Task: estimate the ωB97M-V//r2SCAN+rVV10 result for the reaction O-H* + HfCp(NMe2)3 → O-Hf(C5H5)(NMe2)2* + HNMe2 (HfCp(NMe2)3 = (cyclopentadienyl)tris(dimethylamido)hafnium) at a full inhibitor layer of butyl(dimethylamino)dimethylsilane (bound by SiMe2(nBu)(NMe2) + H* → SiC6H15* + C2H7N; 2.1 per nm²), less one molecule per cell, on a-SiO₂ with a surface OH coverage of 4.1 per nm² (in-plane cell area 1.45 nm²) (remark: not checked against measurements; an unconfirmed saddle; one patch of a glass that a learned potential made; the slab has a lower form).
Answer: apparent barrier (transition state vs. separated reactants) -0.92 eV, activation barrier from the adsorbed state 0.16 eV and change in transition-state energy due to the inhibitor (inhibited − uninhibited, most favorable site on each) 0.79 eV

Q: What does r2SCAN+rVV10 give for the reaction HfCp(NMe2)3 → C11H22HfN3* + H* (by C-H scission; HfCp(NMe2)3 = (cyclopentadienyl)tris(dimethylamido)hafnium) at a full inhibitor layer of methanethiol (bound by MeSH → CH3S* + ½ H2; 8.1 per nm²), less one molecule per cell, on clean (110) facet of W (in-plane cell area 1.48 nm²) (remark: not checked against measurements; an unconfirmed saddle; the reference layer relaxed to a lower form)?
A: The apparent barrier (transition state vs. separated reactants) is 1.62 eV, the activation barrier from the adsorbed state is 2.35 eV and the change in transition-state energy due to the inhibitor (inhibited − uninhibited, most favorable site on each) is 4.83 eV.

Task: estimate the r2SCAN+rVV10 result for the reaction [C4H9N]H* + HfCl4 → [C4H9N]HfCl3* + HCl at a full inhibitor layer of butylamine (bound by BuNH2 → C4H10N* + ½ H2; 2.5 per nm²) on clean (0001) facet of Ru (in-plane cell area 1.57 nm²) (remark: not checked against measurements; from a constrained structure, not a true saddle; the products lie above the transition state).
Answer: apparent barrier (transition state vs. separated reactants) 0.67 eV

Q: What does HSE06-D3(BJ)//r2SCAN+rVV10 give for the reaction N-H* + Ru(EtCp)(dmpd) → N-Ru(EtCp)* + Hdmpd (Ru(EtCp)(dmpd) = (2,4-dimethylpentadienyl)(ethylcyclopentadienyl)ruthenium) at a full inhibitor layer of acetic acid (bound by AcOH + NH2* → C2H3O2* + NH3; 4.3 per nm²), less one molecule per cell, on amorphous Si3N4 with 4.3 NH2 and 4.3 NH per nm² (1.16 nm² cell) (remark: not checked against measurements; from a constrained structure, not a true saddle; its edge-sharing tetrahedra may be unusually reactive; one patch of a glass that a learned potential made; the slab has a lower form)?
A: The apparent barrier (transition state vs. separated reactants) is 2.17 eV, the activation barrier from the adsorbed state is 3.24 eV and the change in transition-state energy due to the inhibitor (inhibited − uninhibited, most favorable site on each) is 1.94 eV.